Calculated properties

gas-phase reaction MoOF4 + cyclo[OSiH2OSiH2OSiH2] → MoO(OSiH2OSiH2OSiH2F)F3, second reactant: a molecular model of a siloxane ring of three Si; surface modeled: silica | PW6B95-D3(BJ)//ωB97X-D3(BJ) (remark: not checked against measurements; the new group bends back onto the metal, which a surface may not allow) | reaction enthalpy at 298 K -90.1 kJ/mol
bixbyite In2O3 (Ia-3), vacancy of In, on the In site with 6 O neighbours at a mean 2.19 Å, net spin 3 μB at charge +2 and 2 μB at charge +1 | r2SCAN meta-GGA (remark: the same atoms are lower as another defect; the spin is unsure; one charge would lose its carrier to a band; such energies were too low in their lab check) | vertical emission energy if radiative (electron capture at charge +2) 1.29 eV
wurtzite AlN with Ca on 8.33% of the cation sites and Sn on 8.33% of the cation sites, stress-free, one quasi-random Al40Ca4Sn4N48 cell, single domain | HSE06 hybrid DFT (remark: not checked against measurements) | piezoelectric constant e33 1.51 C/m² | piezoelectric constant e31 -0.61 C/m² | piezoelectric constant e15 -0.38 C/m² | piezoelectric constant e31,f of a clamped film -1.14 C/m²
pristine α-Al2O3(0001), ordered monolayer of the alcohol C12H26O (R-OH → RO* + H*, R = dodecyl, H* on a surface anion) | optB88-vdW on rev-vdW-DF2 geometries (remark: this kind of calculation missed its lab check) | packing density with the lowest energy per molecule (out of 2.56, 3.41 and 5.11) 3.41 molecules/nm²
gas-phase dissociative ionization e⁻ + As(SiMe3)Cl2 → AsCl2⁺ + SiMe3 + 2 e⁻ | CCSD(T)//ωB97X-D3(BJ) (remark: not checked against measurements) | thermochemical threshold energy at 0 K 11.37 eV
electron-induced heterolytic cleavage RuCl3(NH2) → RuCl2(NH2)⁺ + Cl⁻ in the gas phase | r2SCAN-D4//ωB97X-D3(BJ) (remark: not checked against measurements) | thermochemical threshold energy at 0 K 7.57 eV
amorphous TiO2 with 4.1 OH per nm², reaction Hf(MeCp)2Me(OMe) → Hf(MeCp)2(OMe)* + Me* (Hf(MeCp)2Me(OMe) = methoxo(methyl)bis(methylcyclopentadienyl)hafnium), 1.46 nm² cell, gas at 10 Pa | transition-state theory on r2SCAN+rVV10 (remark: this method missed its lab check on sticking probabilities; a lower path may exist; one patch of a glass that a learned potential made; the product can fall back, so it assumes a further step that takes 1 s; the saddle covers only part of the step; with estimated vibrations) | log10 of the net rate per site in s⁻¹, ignoring competing reactions (150 °C) -1.2 | log10 of the net rate per site in s⁻¹, ignoring competing reactions (250 °C) -4.2 | log10 of the net rate per site in s⁻¹, ignoring competing reactions (350 °C) -6.4 | log10 of the net rate per site in s⁻¹, ignoring competing reactions (450 °C) -8.0
Si-terminated CoSi2(111) slab with Sc substituted at one Si site 1.5 Å below the surface | r2SCAN+rVV10 on rescaled rev-vdW-DF2 geometries (remark: the same calculation in rev-vdW-DF2 missed its lab check on pure metals; the thin clean slab is slightly more stable with its upper planes slid) | substitution energy (Sc taken from solid Sc, Si returned to solid Si) 0.53 eV | segregation energy (from the like site 6.1 Å deep, negative if this site is favored) -0.11 eV